DFT results

optB88-vdW//r2SCAN+rVV10 run on bare (100) face of TiN, reaction [C6H5N]H* + TiCl4 → [C6H5N]TiCl3* + HCl at a full inhibitor layer of aniline (bound by aniline → C6H6N* + ½ H2; 4.5 per nm²), less one molecule per cell,, 1.78 nm² cell (remark: not checked against measurements; a lower path may exist; the top may be a constrained point on the way into the layer) finished: transition-state energy (relative to the separated reactants) = -0.26 eV
ωB97M-V//r2SCAN+rVV10 run on a-HfO₂ with an OH site density of 6.7 sites/nm², reaction [C5H9O2]* + Hf(NMe2)4 → NMe2* + [C5H9O2]Hf(NMe2)3* (Hf(NMe2)4 = tetrakis(dimethylamido)hafnium) at a full inhibitor layer of pivalic acid (bound by tBuCOOH + OH* → C5H9O2* + H2O; 3.3 per nm²), less one molecule per cell,, 1.19 nm² cell (remark: not checked against measurements; from a constrained structure, not a true saddle; one patch of a glass that a learned potential made) finished: transition-state energy (relative to the separated reactants) = -0.52 eV, activation barrier (from the adsorbed state) = 0.66 eV
optB88-vdW//r2SCAN+rVV10 run on bare Pt(111), reaction HfCl4 → HfCl3* + Cl* at a full inhibitor layer of acetylacetone (enol) (bound by Hacac → C5H7O2* + ½ H2; 2.4 per nm²), 1.67 nm² cell (remark: not checked against measurements) finished: transition-state energy (relative to the separated reactants) = -0.28 eV, activation barrier (from the adsorbed state) = 0.72 eV, shift of the transition-state energy by the inhibitor (inhibited less uninhibited surface, each at its best site) = 0.95 eV, reaction energy (from the separated reactants to the adsorbed products) = -0.44 eV
r2SCAN+rVV10 run on amorphous Si₃N₄ with 4.3 NH₂ and 4.3 NH per 100 Å² of surface, reaction [C4H11O3Si]* + Ru(tmm)(CO)3 → [C4H11O3Si]Ru(tmm)(CO)2* + CO (Ru(tmm)(CO)3 = tricarbonyl(trimethylenemethane)ruthenium) at a full inhibitor layer of butyltrihydroxysilane (bound by Si(nBu)(OH)3 + NH2* → SiC4H11O3* + NH3; 3.4 per nm²), less one molecule per cell,, 1.16 nm² cell (remark: not checked against measurements; its edge-sharing tetrahedra may be unusually reactive; one patch of a glass that a learned potential made; the reference layer relaxed to a lower form; the slab has a lower form) finished: transition-state energy (relative to the separated reactants) = 1.15 eV, activation barrier (from the adsorbed state) = 1.88 eV, reaction energy (from the separated reactants to the adsorbed products) = 0.87 eV, reaction energy (from the separated reactants to the separated products) = 0.89 eV
rev-vdW-DF2 on r2SCAN+rVV10 geometries run on amorphous-phase Si₂N₂O, reaction Si-N + NH3 → Si-NH2 + H-N of one molecule with one Si-N bond, at one 1.75 Å bond picked as typical, with the attacked Si bonded to 4 N, and the leaving N to 3 Si at angles of 90° and 151° to the bond (remark: barely checked against measurements; a learned potential made the glass; other bonds change too; probably about 0.2 eV too low, to judge by coupled cluster on molecules; the highest of 2 saddles; leaves out any barrier to the bond's final parting) finished: transition-state energy (relative to the free gas and the empty glass) = 2.88 eV
optB88-vdW//r2SCAN+rVV10 run on a-SiO₂ with an OH site density of 4.1 sites/nm², reaction [CH3O3S]* + MoO2Cl2 → Cl* + [CH3O3S]MoO2Cl at a full inhibitor layer of methanesulfonic acid (bound by MeSO3H + OH* → CH3SO3* + H2O; 3.4 per nm²), 1.45 nm² cell (remark: not checked against measurements; an unconfirmed saddle; one patch of a glass that a learned potential made; the slab has a lower form) finished: transition-state energy (relative to the separated reactants) = 0.85 eV, activation barrier (from the adsorbed state) = 1.55 eV
r2SCAN+rVV10 run on amorphous SiO₂ with one OH group per six Si atoms (Si₃₆O₇₅H₆ model), reaction Si-O + HF → Si-F + H-O of one molecule with one Si-O bond, at one 1.62 Å bond picked for a low product, with the attacked Si bonded to 4 O, and the leaving O to 2 Si at an angle of 138° to the bond (remark: barely checked against measurements; the glass is a bond-switching model; probably about 0.2 eV too low, to judge by coupled cluster on molecules) finished: transition-state energy (relative to the free gas and the empty glass) = 0.76 eV, activation barrier (from the molecule's lowest state beside the bond) = 1.32 eV
rev-vdW-DF2//r2SCAN+rVV10 run on bare Mo(110) surface, reaction GaMe3 → GaMe2* + Me* (GaMe3 = trimethylgallium) at a full inhibitor layer of butanethiol (bound by BuSH → C4H9S* + ½ H2; 5.9 per nm²), less one molecule per cell,, 1.54 nm² cell (remark: not checked against measurements; the top may be a constrained point on the way into the layer) finished: transition-state energy (relative to the separated reactants) = 0.39 eV
r2SCAN on r2SCAN+rVV10 geometries run on hydrogenated amorphous silicon nitride (SiN:H) with 20% H (modelled as Si44N62H26), reaction Si-H + H2S → Si-SH + H2 of one molecule with one Si-H bond, at one 1.48 Å bond picked for a low transition state, with the attacked Si bonded to 1 H and 3 N, and the leaving H to 1 Si (remark: barely checked against measurements; the glass is a bond-switching model; other bonds change too; probably about 0.2 eV too low, to judge by coupled cluster on molecules) finished: transition-state energy (relative to the free gas and the empty glass) = 1.43 eV, activation barrier (from the molecule's lowest state beside the bond) = 1.90 eV
optB88-vdW//r2SCAN+rVV10 run on bare W(110) surface, reaction HfCl4 → HfCl3* + Cl* at a full inhibitor layer of methanethiol (bound by MeSH → CH3S* + ½ H2; 8.1 per nm²), 1.48 nm² cell (remark: not checked against measurements; other bonds change too; the inhibitors move aside, over an unknown barrier) finished: transition-state energy (relative to the separated reactants) = -0.78 eV, shift of the transition-state energy by the inhibitor (inhibited less uninhibited surface, each at its best site) = 1.67 eV
HSE06-D3(BJ)//r2SCAN+rVV10 run on clean (101̄0) face of Al₀.₅Ga₀.₅N, reaction NH3(g) → NH2* + H* (dissociative adsorption; NH2 goes to the Ga atom and H to the N atom) at two bonded surface atoms (bare Ga and bare N), 1.27 nm² cell (remark: r2SCAN+rVV10 missed its lab check on barriers; one random arrangement of the alloy) finished: transition-state energy (relative to the separated reactants) = -0.81 eV, reverse barrier = 1.29 eV
optB88-vdW//r2SCAN+rVV10 run on bare Ru(0001), reaction Ru(tmm)(CO)3 → Ru(tmm)(CO)2* + CO* (Ru(tmm)(CO)3 = tricarbonyl(trimethylenemethane)ruthenium) at a full inhibitor layer of iodoethane (bound by EtI → C2H4* + I* + ½ H2; 2.5 per nm²), 1.57 nm² cell (remark: not checked against measurements; from a constrained structure, not a true saddle; the inhibitors move aside, over an unknown barrier; the top may be a constrained point on the way into the layer) finished: transition-state energy (relative to the separated reactants) = 0.48 eV, shift of the transition-state energy by the inhibitor (inhibited less uninhibited surface, each at its best site) = 3.63 eV
PBE0-D3(BJ) on r2SCAN+rVV10 geometries run on hydrogenated amorphous silicon, with 10% H (modelled as H12Si108), reaction Si-H + H2 → Si-H + H2 of one molecule with one Si-H bond, lowest found in a search over such bonds (remark: barely checked against measurements; a learned potential made the glass; some cells of the glass have a lower form; probably about 0.2 eV too low, to judge by coupled cluster on molecules; a higher saddle may lie on the way) finished: transition-state energy (relative to the free gas and the empty glass) = 1.86 eV
rev-vdW-DF2 on r2SCAN+rVV10 geometries run on amorphous-phase LaAlO₃, reaction La-O + H2O → La-OH + H-O of one molecule with one La-O bond, at one 2.5 Å bond picked for a low transition state, with the attacked La bonded to 6 O, and the leaving O to 1 Al and 3 La at angles of 91°, 111° and 141° to the bond (remark: barely checked against measurements; a learned potential made the glass; other bonds change too; probably about 0.2 eV too low, to judge by coupled cluster on molecules; the search is unsure in glasses with a metal; the attacked bond doesn't fully break) finished: transition-state energy (relative to the free gas and the empty glass) = -0.69 eV
PBE0-D3(BJ) on r2SCAN+rVV10 geometries run on borophosphosilicate glass with a 3:2:14 molar ratio of boron to phosphorus to silicon (model composition Si₂₈B₆P₄O₇₅), reaction P=O + H2O → P(OH)-OH of one molecule with one P=O bond, at one 1.45 Å bond picked as typical, with the attacked P bonded to O at 1.45, O at 1.56, O at 1.57 and O at 1.61 Å, and the double bond's O to 1 P (remark: barely checked against measurements; the glass is a bond-switching model; probably about 0.2 eV too low, to judge by coupled cluster on molecules) finished: transition-state energy (relative to the free gas and the empty glass) = 0.97 eV, activation barrier (from the molecule's lowest state beside the bond) = 1.56 eV
HSE06-D3(BJ)//r2SCAN+rVV10 run on a-Ta₂O₅ with an OH site density of 4.7 sites/nm², reaction O-H* + Hf(NMe2)4 → O-Hf(NMe2)3* + HNMe2 (Hf(NMe2)4 = tetrakis(dimethylamido)hafnium) at a full inhibitor layer of bis(dimethylamino)dimethylsilane (bound by SiMe2(NMe2)2 + H* → SiC4H12N* + C2H7N; 3.1 per nm²), less one molecule per cell,, 1.27 nm² cell (remark: not checked against measurements; from a constrained structure, not a true saddle; one patch of a glass that a learned potential made; the slab has a lower form) finished: transition-state energy (relative to the separated reactants) = -0.72 eV, activation barrier (from the adsorbed state) = 0.24 eV